First-principles data

| formula | case | theory | remark | Al 2p3/2 core-level shift with respect to the substrate line [eV] | initial-state contribution to the Al 2p3/2 core-level shift relative to the substrate peak [eV] | final-state component of the Al 2p3/2 CLS (referenced to the substrate line) [eV] |
|---|---|---|---|---|---|---|
| clean α-Al2O3(0001) surface | surface Al atom (bonded to 6 O; 0.7 Å below the adsorbate-free surface's top heavy atom) beside reacted SiMeCl3 (split into CH3Cl2Si (on Al and O) and Cl (on Al)), coverage 0.73 per nm² | r2SCAN ΔSCF on r2SCAN+rVV10 geometries | its lab check passed, but had no case like this; other products may be lower | 0.14 | 0.04 | 0.10 |